Computed values

RPBE gives H occupying an interstitial site at the CsCl-type NiAl Σ5 (210)/[001] symmetric tilt grain boundary (GB solute coverage = 1.36 atoms nm⁻²) (remark: not checked against measurements) a most-stable-site segregation energy, bulk NiAl same-site reference, negative when bound of -0.62 eV.